Simulation summary

Pd<sub>9</sub>CuSn<sub>2</sub> in P4/mmm, no. 123 (+1% axial strain in the [110] direction) was studied in PET-OMat-S (machine-learned potential), where its volume equals 15.9 Å³ per atom.